Computed values

Q: What does LDA give for rhombohedral Cr3GaHfSe8 in R3m, #160 (spins 120° order)?
A: The highest spin moment of any atom is 2.531 μB and the E − E(FM start) is 22.45 meV per Cr atom.

Q: What does r2SCAN give for rhombohedral Ga7As3Bi4 in R3m, #160?
A: The calculated energy band gap is 0.0 eV.

Task: estimate the r2SCAN result for rhombohedral ordered HgSe0.8Te0.2 in R3m, #160 (-1.5% biaxial strain in the (0001) plane).
Answer: a-axis lattice constant 4.369 Å, unit cell dimension c 55.05 Å, D_calc 7.918 g/cm3, avg. NN distance rNN 2.680 Å, shortest Te–neighbor distance in the first coordination shell 2.789 Å and d_max from Te to its first coordination shell 2.830 Å

Task: estimate the HSE06 result for spinel nickel orthogermanate.
Answer: magnetization M 0.6 μ_B/atom

Q: What does PBEsol give for tetragonal LaFeIrGa2 in I-4m2, #119 (on the lattice of LaFeIrSi2)?
A: The average DOS within approximately ±0.2 eV of the Fermi level is 0.947 states/eV per atom, the spin polarization P close to the Fermi level is -52.27 % and the highest spin moment of any atom is 1.603 μB.

Q: What does PBEsol give for tetragonal LaTa2Ge2 in I4/mmm, #139?
A: The atomic volume is 20 Å³ per atom.

Task: estimate the SOGGA result for trigonal Pb2MnZnO2SeS in P3m1, #156.
Answer: magnetization M 0.6 μ_B/atom

Task: estimate the PBEsol result for cubic Cs2PdF6 in Fm-3m, #225 (on the lattice of Fr2PdF6).
Answer: incompressibility 12 GPa

Q: What does AM05 give for tetragonal Ca3YPt4 in I4/mmm, #139 (-1.5% uniaxial strain along [001])?
A: The average DOS within approximately ±0.2 eV of the Fermi level is 0.314 states/eV per atom.

Task: estimate the r2SCAN+D4 result for nitronium nitrate (nitric anhydride) (remark: doubtful).
Answer: hole effective mass (harmonic mean over directions) 3.200 mₑ

Q: What does HSE06 give for ScInAl2O6 in P-3m1?
A: The calculated direct gap Eg,dir is 4.801 eV.

Q: What does PBEsol give for Fe3Ir2Ni5 in P3m1 (+3% uniaxial strain along [0001], other dimensions held)?
A: The magnetization M is 1.1 μ_B/atom.

Q: What does PBEsol give for Co4PtNi4 in I4/mmm (-1.2% uniaxial strain along [100])?
A: The calculated energy band gap is 0.0 eV.

Task: estimate the r2SCAN+D3(BJ) result for rhombohedral As2SSe2 in R-3m, #166 (+1.2% uniaxial strain along [11-20]).
Answer: atomic volume 22 Å³ per atom

Q: What does r2SCAN give for MnGa4 in Im-3m?
A: The magnetization M is 0.0 μ_B/atom.

Task: estimate the LDA result for tetragonal Ca3Cu2O4Cl2 in I4/mmm, #139 (-2% biaxial strain in the (100) plane).
Answer: average DOS within approximately ±0.4 eV of the Fermi level 0.147 states/eV per atom